Calculations on HgCdSe2 (P3m1) (at 300 K) with r²SCAN+rVV10 yield a median free path (heat carriers) of 5.8 nm, a median speed (heat carriers) of 1.2 km/s and a median lifetime (heat carriers) of 4.6 ps.
With r²SCAN, we obtain for Ba2NdAlO5 (P2_1, no. 4) (temperature: 300 K) a frequency below which heat is carried in 100 nm grains (50%) of 80 cm-1 and a frequency below which heat is carried in 100 nm grains (90%) of 445 cm-1.